SiH₂Cl adsorbed on the Si-terminated TaSi₂(10-12) surface pre-covered by 6.5 I nm⁻², 1.53 nm² cell by rev-vdW-DF2 (remark: an adsorbed state may be short-lived; the search may have missed a lower arrangement of the layer) => shortest Si(adsorbate)–Si(surface) bond length 2.27 Å, shortest Si–Ta bond length between adsorbate and surface 3.06 Å, shortest H–Ta bond length between adsorbate and surface 1.97 Å, largest Si-H bond length inside the adsorbate 1.60 Å, d(Si–Cl) in the adsorbate 2.09 Å
SiH₃ adsorbate on a tetragonal WSi₂(112) slab with Si termination and a pre-existing O adlayer of 12.9 atoms nm⁻², 1.24 nm² cell by rev-vdW-DF2 (remark: the surface itself rearranges; may include a further rebuilding of the surface) => shortest Si(adsorbate)–Si(surface) bond length 2.40 Å, largest Si-H bond length inside the adsorbate 1.56 Å